compound; symmetry; system; method; result
Al3 Fe4 Ga1 Ge4; #107; -; SevenNet-l3i5 (machine-learned potential); cell volume per atom 14.5 Å³/atom
Ga1 Ru1 Sr2; #160; -0.75% biaxial strain in the (0001) plane; PBEsol+DMFT; "largest long-lived d-shell local moment in the paramagnetic state 0.097 μB; largest instantaneous d-shell magnetic moment 1.376 μB; m*/m_band 1.087"